Computed values

1. Cr(SeO3)F (P-1): r2SCAN+U average Bader volume of Cr 7.7 Å³, average Bader volume of Se 13.4 Å³, average Bader volume of O 13.3 Å³, average Bader volume of F 12.6 Å³
2. hexagonal Hf-Ni-Pd-Al compound Hf₃NiPd₂Al₃ (P6̄2m, no. 189): DFT-r2SCAN formation energy -0.73 eV/atom
3. tetragonal CaRuO₄ (calcium ruthenium oxide) (I4₁/amd, no. 141): DFT-r2SCAN incompressibility 77 GPa
4. LaFeRuP2 (I-4m2): DFT-r2SCAN calculated band-gap energy 0.00 eV
5. Zr2WZn (P4/mmm): DFT-r2SCAN Fermi-level density of states 0.83 per eV per atom
6. tetragonal Hf-Ta-Fe compound HfTa₄Fe₅ (P4/mmm, no. 123): DFT-r2SCAN absolute value of the spin moment μS at the Hf site (SOC included) 0.30 μB, absolute value of the spin moment μS at the Ta site (SOC included) 0.33 μB, spin contribution to the total magnetic moment with SOC 4.20 μB per formula unit
7. monoclinic Ca₂AlGe₂ (calcium aluminum germanide) (C2/m, no. 12): DFT-r2SCAN elastic stiffness constant C46 -6.0 GPa
8. tetragonal Br1 H2 I1 Sr2 (P4mm, no. 99): r2SCAN+rVV10 formation energy -1.50 eV/atom
9. orthorhombic Ba-Sr-Ir compound Ba₃Sr₆Ir (Cmcm, no. 63): DFT-r2SCAN average volume per atom 53.4 Å³/atom
10. Hf3Ru2Au (P4/mmm): DFT-r2SCAN bulk resistivity times mean free path along the axis where the product is largest 21.5 ×10⁻¹⁶ Ω m²
11. Sc2AsSe (P63/mmc): DFT-r2SCAN Sc 3d projected DOS at the Fermi level (states/eV per Sc atom) 0.96, As 4s projected DOS at the Fermi level (states/eV per As atom) 0.002, As 4p projected DOS at the Fermi level (states/eV per As atom) 0.049, Se 4p projected DOS at the Fermi level (states/eV per Se atom) 0.048
12. rhombohedral Na₃Sc₃CrTe₈ (sodium scandium chromium telluride) (R3̄m, no. 166): DFT-HSE06 calculated band-gap energy 0.00 eV
13. olivine-type lithium cobalt(II) phosphate: r2SCAN+U magnitude of the Co quadrupole coupling constant 104 MHz, highest-frequency Co NQR line 21.8 MHz, zz component of the P electric-field-gradient tensor in its principal axis system -1.65 ×10²¹ V/m², P quadrupolar asymmetry parameter ηQ 0.39
14. SrNi2Ga2 (I4/mmm): DFT-r2SCAN interband contribution to ε2 at 3 eV 7.1, interband contribution to ε2 at 5 eV 4.3
15. orthorhombic LuInO₃ (lutetium indium oxide) (Pnma, no. 62): r2SCAN shifted to the HSE06 gap a-axis refractive index at 589 nm 2.05, refractive index nb at 589 nm 2.02, c-axis refractive index at 589 nm 2.05
16. hexagonal B1 F10 P1 Sr1 (P6̄2m, no. 189): DFT-r2SCAN average volume per atom 13.1 Å³/atom